First-principles data

With rev-vdW-DF2, we obtain for an ordered monolayer of the thiol C6H5F9S (R-SH → RS* + H*, R = 1H,1H,2H,2H-perfluorohexyl, H* on a surface anion) on bare anatase TiO2(101) (2.07 molecules per nm², 2 per cell) (remark: protons moved, so the layer isn't quite the equation's product) a no. of gauche bonds in tails of 0 per cell, a mean molecule–substrate bond count of 1 per molecule and a bond length ⟨r(S_mol–Ti_surf)⟩ of 2.71 Å.
Calculations on the phosphorus–phosphorus complex (PSi–PSi) in hafnon (hafnium orthosilicate) (ground-state configuration in each charge state) with HSE06 hybrid DFT (remark: the pair may not be bound; not checked against measurements) yield a relaxation volume ΔV_rel of the +2 charge state, Fermi energy at the valence band edge of -2.8 Å³, a ΔV_rel (q = +2, EF = EC) of 5.1 Å³, a formation energy shift per percent of tensile biaxial (001) strain, q = +2, at EF = EV of -16 meV/%, a minimum ∂E_form/∂ε over orientations, uniaxial tension along [100] with lateral relaxation, charge state +2, Fermi level at Ev of -9 meV/% and a maximum strain derivative of the defect formation energy over orientations, uniaxial tension along [100], charge state +2, Fermi level at the VBM of -7 meV/%.
With r²SCAN+rVV10, we obtain for SiF₄ adsorption on GaN(0001) covered by OH on 0.75 and H₂O on 0.25 of the top Ga atoms (undissociated, 0.95 molecules/nm²) (remark: the slab has an unscreened polarization field; the surface is metastable, as it has a lower form; a bond of the surface opens) a net charge of the adsorbed species by Bader partitioning of -0.06 e and a vacuum level shift upon adsorption of 1.03 eV.
With DFT (PBEsol), we obtain for the band of the Si-O stretch of O bonded to Hf and Si (mixed with the antisymmetric Hf-O stretch of O bonded to Hf and Si; the lower in wavenumber of 2 such; one mode per cell) at the reacting site after the step (O)2HfCl2* + H2O → (O)2HfCl(OH)* + HCl (earlier: HfCl4 binds at O-H and loses Cl as HCl, then the grafted group loses Cl as HCl to another O-H) on amorphous SiO₂ with 4.1 OH/nm² (1.5 nm² supercell) (remark: not checked against measurements; one small patch, and a learned potential made the glass; the product may have lower forms; rough, from few k-points) an in-plane IR intensity per cell (x + y) of 1200 km/mol.
Calculations on the lanthanum–titanium complex (LaZr–TiZr) in monoclinic zirconium dioxide (space group #14) (charge 0, spin 1/2, about C1 symmetry, nucleus: Zr with 7 O at 2.02 to 2.36 Å, 2.18 Å from the atom with the most spin) with DD-PBE0 on HSE06 geometries (remark: a lower, rearranged state exists; the isotropic part lacks core polarization) yield a b(⁹¹Zr) (axial hf coupling, A∥ = a + 2b) of -0.57 MHz.
Calculations on the reaction Al(iPr-amd)Cl* → Al(iPr-amd)* + Cl* on Al-terminated NiAl(100) (iPr-amd: N,N'-diisopropylacetamidinate) with harmonic transition-state theory on rev-vdW-DF2 (remark: this method missed its lab check on barriers) yield a log10(kf/s⁻¹) at 200 °C of 5.1, a log10(kf/s⁻¹) at 300 °C of 6.4, a log10(kf/s⁻¹) at 400 °C of 7.3 and a log10 of the reverse reaction rate per site in s⁻¹ at unit coverages and 300 °C of 6.4.
Calculations on an O atom (bonded to 2 Ga and 1 Zn; 3.43 Å from the defect) at an O vacancy (charge +2; the missing O was bonded to 2 Ga and 2 Zn; nearest metals Ga at 2.0 Å, Zn at 2.4 Å, Ga at 2.8 Å, Zn at 2.9 Å and Zn at 3.3 Å) in amorphous phase of In-Ga-Zn-O with 1:4:1 cation stoichiometry with r2SCAN meta-GGA (remark: such values missed their lab check; a learned potential made the glass) yield a NQCC C_Q for ¹⁷O of 3.28 MHz and an electric field gradient asymmetry parameter of 0.84.
With r²SCAN-D4/SMD//B3LYP-D4, we obtain for the aqueous cleavage of the Si-Br bond of Si(SiH3)3-Br (a cluster model of silicon after a halogen's etch) by OH⁻ (no further explicit waters, etchant at 1 mol/L, direct path with no adduct) (remark: this method missed its lab check; no saddle was found, so a constrained structure stands in for it; with so few waters the separated reactants lie too high, so the etchant seems too reactive) a relative free energy of the TS (Si-O formation and Si-Br cleavage, separated reactants = 0, 25 °C) of 17.3 kJ/mol.
Calculations on the bond-breaking step HCOOH* → COOH* + hydrogen adatom on molybdenum (110) with a preadsorbed CO density of 10.7 nm⁻² (1.12 nm² surface supercell) with rev-vdW-DF2 (remark: the barrier may be too high, as the path starts above the reactants' lowest state) yield a length of the breaking C-H bond in the transition state of 1.52 Å, an imaginary frequency of the transition state (magnitude, rigid slab) of 691 1/cm, a net Bader charge on the adsorbate in the activated complex of -0.75 e and an E_ZPE(TS) − E_ZPE(IS) of -0.18 eV.
With DD-RSH-CAM, we obtain for an indium atom occupying a germanium lattice site (InGe) in Ge₄SeS₃ (space group #2) (ordered alloy, Wyckoff position 2i, coordinated by 3 S at an average distance of 2.44 Å) (remark: a charge may not be stable; this method missed its lab check) a transition level ε(1+/0) measured from the VBM of 0.50 eV, a transition level ε(1+/0) measured down from the CBM of 1.07 eV, a transition level ε(0/1-) measured from the VBM of 0.63 eV and a transition level ε(0/1-) measured down from the CBM of 0.94 eV.
With RPBE//rev-vdW-DF2, we obtain for the reaction Ir(EtCp)(CO)2* → Ir(EtCp)(CO)* + CO* on Ir(111) precovered with 5.6 NH per nm² (1.61 nm² cell) (remark: the layer rearranges into a higher form than its reference, and a lower one may exist; an adsorbate's ring lies on the surface, and has nearly left its metal; the layer has a lower arrangement that the search missed; the barrier may be too high, as the path starts above the reactants' lowest state; the search may have missed a lower arrangement of the layer) an activation energy from the adsorbed reactant of 0.83 eV.
With optB88-vdW//rev-vdW-DF2, we obtain for the reaction Co(Me-amd)* → Co* + Me-amd* on Co(0001) (Me-amd: N,N'-dimethylacetamidinate) (remark: the same calculation in rev-vdW-DF2 missed its lab check; the saddle has no imaginary mode on a rigid slab) an activation energy from the adsorbed reactant of 0.20 eV.